First-principles data

Compound; Symmetry; Theory; Result
Ag3GeCl2F6; C2/m, No. 12; r2SCAN meta-GGA; "electrons per atom (filled shells, Ag 4d) 9.7; band centre from the Fermi level (filled shells, Ag 4d) -2.10 eV; electrons per atom (filled shells, Ge 4s) 0.5; band centre from the Fermi level (filled shells, Ge 4s) -8.68 eV; electrons per atom (filled shells, Ge 4p) 0.7; band centre from the Fermi level (filled shells, Ge 4p) -5.93 eV"
La2Cu3Ga; Fmmm, No. 69; r2SCAN meta-GGA; "electrons per atom (filled shells, La 5d) 2.2; band centre from the Fermi level (filled shells, La 5d) -2.17 eV; electrons per atom (filled shells, La 4f) 0.2; band centre from the Fermi level (filled shells, La 4f) -1.62 eV; electrons per atom (filled shells, Cu 3d) 9.7; band centre from the Fermi level (filled shells, Cu 3d) -3.16 eV"
FeSb3(PO4)6; R3, No. 146; r²SCAN+U; Curie Weiss temperature -0.54 K
Zr4Co4Si7; I4/mmm, No. 139; r2SCAN meta-GGA; "colour CIELAB (L*) 73; colour CIELAB (a*) 0.00; colour CIELAB (b*) 0.00; colour CIELAB (C*) 0.00"